Simulation summary

r2SCAN meta-GGA gives AlAsO4 [I41md] a shear modulus G of 152 GPa and an elastic modulus (E) of 375 GPa.

r2SCAN meta-GGA predicts that Te2Se [C2] has a shear modulus G of 10 GPa and an elastic modulus (E) of 25 GPa.

r2SCAN meta-GGA gives Zr2MoCo2 [Immm] a shear modulus G of 39 GPa and an elastic modulus (E) of 108 GPa.

r2SCAN meta-GGA predicts that Pt2IrTeSe5 [P2/m] has a shear modulus G of 28 GPa and an elastic modulus (E) of 72 GPa.

r2SCAN+U predicts that HfVO3 [Pna2_1] has a shear modulus G of 82 GPa and an elastic modulus (E) of 212 GPa.

r2SCAN meta-GGA gives BaFe2Se3 [Pmc21] a shear modulus G of 17 GPa and an elastic modulus (E) of 45 GPa.

r2SCAN meta-GGA gives AlTaN2 [P6_3/mmc] a shear modulus G of 252 GPa and an elastic modulus (E) of 598 GPa.

r2SCAN meta-GGA gives TiW18O38 [P3] a shear modulus G of 136 GPa and an elastic modulus (E) of 343 GPa.

r2SCAN+U gives MoO3 [Pbcm] a shear modulus G of 45 GPa and an elastic modulus (E) of 92 GPa.

r2SCAN meta-GGA predicts that B2S3 [Imm2] has a shear modulus G of 69 GPa and an elastic modulus (E) of 163 GPa.

r2SCAN meta-GGA gives TiFe3Co8Al4 [Pm-3m] a shear modulus G of 121 GPa and an elastic modulus (E) of 302 GPa.

r2SCAN meta-GGA predicts that HfTiRu2 [Fm-3m] has a shear modulus G of 107 GPa and an elastic modulus (E) of 277 GPa.

r2SCAN meta-GGA predicts that KPt2Zn2 [I4/mmm] has a shear modulus G of 27 GPa and an elastic modulus (E) of 73 GPa.

r2SCAN meta-GGA gives Tl2HgS4 [I-42m] a shear modulus G of 14 GPa and an elastic modulus (E) of 35 GPa.

As measured, AlSb (zincblende, F-43m) has a shear modulus of 31.1 GPa (isotropic polycrystal average) and a Young's modulus of 79.4 GPa (isotropic polycrystal average). r2SCAN+rVV10 predicts that AlSb [Pm-3n] has a shear modulus G of 18 GPa and an elastic modulus (E) of 46 GPa.

r2SCAN+U gives BeCrO4 [I-4] a shear modulus G of 16 GPa and an elastic modulus (E) of 34 GPa.

r2SCAN meta-GGA predicts that Zr2Co2GeTe [R3m] has a shear modulus G of 85 GPa and an elastic modulus (E) of 213 GPa.

r2SCAN meta-GGA gives Mg2AlO2(BO3) [Pbam] a shear modulus G of 102 GPa and an elastic modulus (E) of 259 GPa.

r2SCAN meta-GGA predicts that KCd2AlTe4 [Pmn21] has a shear modulus G of 8 GPa and an elastic modulus (E) of 21 GPa.

r2SCAN+rVV10 predicts that Cu2CdO4 [P2/c] has a shear modulus G of 27 GPa and an elastic modulus (E) of 73 GPa.

r2SCAN meta-GGA predicts that La4Tl3 [R-3] has a shear modulus G of 11 GPa and an elastic modulus (E) of 30 GPa.

r2SCAN meta-GGA predicts that CaGdTiTaO7 [Imma] has a shear modulus G of 107 GPa and an elastic modulus (E) of 267 GPa.

DFT (PBEsol) gives ScOsGe [P-62m] a shear modulus G of 90 GPa and an elastic modulus (E) of 231 GPa.

r2SCAN meta-GGA gives Sc4GaGe3O4 [P-4m2] a shear modulus G of 48 GPa and an elastic modulus (E) of 125 GPa.

r2SCAN meta-GGA gives rutile-type VF2 a shear modulus G of 28 GPa and an elastic modulus (E) of 77 GPa.

r2SCAN meta-GGA predicts that ScAl4C4 [P-3m1] has a shear modulus G of 93 GPa and an elastic modulus (E) of 236 GPa.

r2SCAN meta-GGA gives ZrSn2Se4 [Pbam] a shear modulus G of 7 GPa and an elastic modulus (E) of 19 GPa.

DFT (PBEsol) gives Mo4Ga3Al17 [C2] a shear modulus G of 97 GPa and an elastic modulus (E) of 231 GPa.

DFT (PBEsol) gives MgTi6In [Fm-3m] a shear modulus G of 60 GPa and an elastic modulus (E) of 151 GPa.

r2SCAN meta-GGA predicts that Li2PdSi [F-43m] has a shear modulus G of 46 GPa and an elastic modulus (E) of 119 GPa.

r2SCAN meta-GGA predicts that YIrTeS2 [Pnma] has a shear modulus G of 40 GPa and an elastic modulus (E) of 104 GPa.

r2SCAN meta-GGA gives AlTi2O4N [Cmcm] a shear modulus G of 85 GPa and an elastic modulus (E) of 225 GPa.